Computed values

With HSE06-D3(BJ), we obtain for the band of the symmetric Si-C stretch of CH3 bonded to Si (one mode per cell) at the reacting site after the step O-H* + SiMe3(NMe2) → O-SiMe3* + HNMe2 on α-cristobalite SiO2(101) with 4.9 single silanols per nm² (1.6 nm² cell) (remark: the product may have lower forms) a mean bond distance of the stretching bonds of 1.862 angstrom.